Calculations on KLaO6Zr2 in Fm-3m, #225 with DFT-r2SCAN (remark: doubtful) yield a hole mass (harmonic mean over directions) of 1.386 m_e.

Calculations on tetragonal GeS2 in I-42d with DFT (LDA) (remark: doubtful) yield a hole mass (harmonic mean over directions) of 0.512 m_e.

With DFT-PBEsol, we obtain for SnSi5Ge6 in C2 a hole mass (harmonic mean over directions) of 0.131 m_e, a shear modulus (Hill average) of 51.63 GPa, a Young's modulus (Hill average) of 126.1 GPa, a Poisson's ratio (Hill average) of 0.221 and a Vickers hardness (empirical estimate) of 7.797 GPa.

Calculations on Be3HgO4 in I-42m, #121 with PBE+D3(BJ) (remark: doubtful) yield a hole mass (harmonic mean over directions) of 1.940 m_e.

With DFT-PBE, we obtain for ordered Hf0.5Zr0.5O2 in Pc, #7 (-3% isotropic strain within the (001) plane) (remark: doubtful) a hole mass (harmonic mean over directions) of 2.132 m_e.

Calculations on O6SW in P4mm, #99 with DFT-PBEsol (remark: doubtful) yield a hole mass (harmonic mean over directions) of 1.460 m_e.

Calculations on YCl3 (yttrium(III) chloride) in P6_3/m, #176 (external pressure of 2 GPa) with DFT-r2SCAN (remark: doubtful) yield a hole mass (harmonic mean over directions) of 2.043 m_e.

With PBE+D3(BJ), we obtain for HfPtS4 in P2/m, #10 a hole mass (harmonic mean over directions) of 0.575 m_e.

Calculations on a sheet of In6TeS5 (+1.5% uniaxial strain along a shortest lattice vector) with DFT-PBEsol (remark: doubtful) yield a hole mass (harmonic mean over directions) of 3.117 m_e.

Calculations on AlAs6Ga5 in Cm, #8 (-1.5% isotropic strain within the (001) plane) with DFT-PBE yield a hole mass (harmonic mean over directions) of 0.084 m_e, an energy relative to the unstrained cell of 5.188 meV/atom and a mean in-plane stress, positive in tension of -2.340 GPa.

With DFT-PBE, we obtain for MnO2 in P42nm (+1% biaxial strain in the (001) plane) (remark: doubtful) a hole mass (harmonic mean over directions) of 2.178 m_e.

With MS2, we obtain for BaOSSr in P4/mmm, #123 (remark: doubtful) a hole mass (harmonic mean over directions) of 1.202 m_e.

Calculations on Mg2SnSiN4 in I-4 with TPSS yield a hole mass (harmonic mean over directions) of 1.074 m_e.

With DFT (LDA), we obtain for nitratine (nitrate of soda) in R-3c, #167 (-1.5% isotropic strain within the (11-20) plane) (remark: doubtful) a hole mass (harmonic mean over directions) of 6.499 m_e.

Calculations on Mo2Se7TeW2 in P3m1, #156 ((0001) in-plane biaxial strain of -4.5%, no out-of-plane cell relaxation) with PBE+D3(BJ) yield a hole mass (harmonic mean over directions) of 0.698 m_e, an energy relative to the unstrained cell of 64.88 meV/atom and a mean in-plane stress, positive in tension of -12.44 GPa.

With DFT (LDA), we obtain for ordered Mg0.5Zn0.5Se in R3m, #160 a hole mass (harmonic mean over directions) of 0.302 m_e.